Simulation summary

When orthorhombic Ge2AsTe3 (Immm, orthorhombic) is calculated with r²SCAN+rVV10, the E_form is 0.1 eV per atom.

When monoclinic CaCu2ZrO4 (P2/c, monoclinic) is calculated with DFT-r2SCAN, the E_form is -2.4 eV per atom.